At the r²SCAN shifted to the HSE06 gap level, Cr4MnZnSe8 (space group F-43m) shows an absorption coefficient at 589 nm from direct transitions of 6.1 per μm and a theoretical maximum power conversion efficiency of a 0.5 μm thick solar cell from direct absorption of 12.8 %.
According to r²SCAN+rVV10 shifted to the HSE06 gap, Cs2NaAmBr6 (space group Fm-3m) has an absorption coefficient at 589 nm from direct transitions of 0.00 per μm and a theoretical maximum power conversion efficiency of a 0.5 μm thick solar cell from direct absorption of 5.3 %.
According to r²SCAN+rVV10 shifted to the HSE06 gap, InLi5Br8 (space group F-43m) has an absorption coefficient at 589 nm from direct transitions of 0.00 per μm and a theoretical maximum power conversion efficiency of a 0.5 μm thick solar cell from direct absorption of 4.3 %.
At the r²SCAN shifted to the HSE06 gap level, SrAg3Ti4O12 (space group Im-3) shows an absorption coefficient at 589 nm from direct transitions of 53 per μm and a theoretical maximum power conversion efficiency of a 0.5 μm thick solar cell from direct absorption of 19.7 %.
According to r²SCAN shifted to the HSE06 gap, Eu3Sb5O12 (space group I-43m) has an absorption coefficient at 589 nm from direct transitions of 0.00 per μm and a theoretical maximum power conversion efficiency of a 0.5 μm thick solar cell from direct absorption of 16.0 %.
According to r²SCAN shifted to the HSE06 gap, RuHoBa2O6 (space group Fm-3m) has an absorption coefficient at 589 nm from direct transitions of 0.00 per μm and a theoretical maximum power conversion efficiency of a 0.5 μm thick solar cell from direct absorption of 5.8 %.
According to r²SCAN shifted to the HSE06 gap, breathing pyrochlore Cr4GaLiS8 has an absorption coefficient at 589 nm from direct transitions of 0.00 per μm and a theoretical maximum power conversion efficiency of a 0.5 μm thick solar cell from direct absorption of 16.3 %.
According to r²SCAN+U shifted to the HSE06 gap, Ti4MgO8 (space group F-43m) has an absorption coefficient at 589 nm from direct transitions of 20 per μm and a theoretical maximum power conversion efficiency of a 0.5 μm thick solar cell from direct absorption of 24.5 %.
At the r²SCAN+rVV10 shifted to the HSE06 gap level, Sn3CaCs4Br12 (space group Im-3m) shows an absorption coefficient at 589 nm from direct transitions of 3.6 per μm and a theoretical maximum power conversion efficiency of a 0.5 μm thick solar cell from direct absorption of 23.3 %.
At the r²SCAN shifted to the HSE06 gap level, Tb2Pb2O7 (space group Fd-3m) shows an absorption coefficient at 589 nm from direct transitions of 0.00 per μm and a theoretical maximum power conversion efficiency of a 0.5 μm thick solar cell from direct absorption of 3.5 %.
According to r²SCAN+rVV10 shifted to the HSE06 gap, PbCs2GeBr6 (space group Fm-3m) has an absorption coefficient at 589 nm from direct transitions of 6.1 per μm and a theoretical maximum power conversion efficiency of a 0.5 μm thick solar cell from direct absorption of 30.3 %.
According to r²SCAN shifted to the HSE06 gap + SOC, SnBa3S4 (space group Pm-3m) has an absorption coefficient at 589 nm from direct transitions of 17 per μm and a theoretical maximum power conversion efficiency of a 0.5 μm thick solar cell from direct absorption of 27.6 %.
According to r²SCAN shifted to the HSE06 gap, Pd3TlO4 (space group Fm-3m) has an absorption coefficient at 589 nm from direct transitions of 0.00 per μm and a theoretical maximum power conversion efficiency of a 0.5 μm thick solar cell from direct absorption of 7.8 %.
At the r²SCAN shifted to the HSE06 gap level, AlFeCrHf (space group F-43m) shows an absorption coefficient at 589 nm from direct transitions of 12 per μm and a theoretical maximum power conversion efficiency of a 0.5 μm thick solar cell from direct absorption of 18.9 %.
According to r²SCAN+rVV10 shifted to the HSE06 gap, Cs2PuI6 (space group Fm-3m) has an absorption coefficient at 589 nm from direct transitions of 13 per μm and a theoretical maximum power conversion efficiency of a 0.5 μm thick solar cell from direct absorption of 29.2 %.
At the r²SCAN shifted to the HSE06 gap level, AlPtTa (space group F-43m) shows an absorption coefficient at 589 nm from direct transitions of 25 per μm and a theoretical maximum power conversion efficiency of a 0.5 μm thick solar cell from direct absorption of 33.0 %.